Simulation summary

| compound | space group | functional | remark | E_f [eV per atom] |
|---|---|---|---|---|
| KCd2BO3BrCl | No. 146 | rSCAN | doubtful: it includes the strain energy of another functional's geometry | -1.83 |
| intermetallic Hf5Ta | No. 189 | DFT-PBEsol | - | 0.09 |
| intermetallic Ta3VMo2 | No. 123 | DFT-r2SCAN | - | -0.12 |
| intermetallic Sc4ZrCu | No. 123 | DFT-HSE06 | doubtful: it includes the strain energy of another functional's geometry | -0.07 |